Calculated properties

With DFT-PBEsol, we obtain for ordered Ga0.5In0.5 in R-3m a calculated Eg of 0.00 eV.

Calculations on the Ti-W-Co-Ni compound Ti2W2Co5Ni in P4/mmm with DFT-PBE yield a ρ_calc of 10.53 g/cm3, a mean NN distance of 2.542 angstrom, a cell parameter a of 3.016 angstrom, a unit cell dimension c of 14.16 angstrom and a mean distance between the tungsten site and the 9 closest atoms of 2.575 angstrom.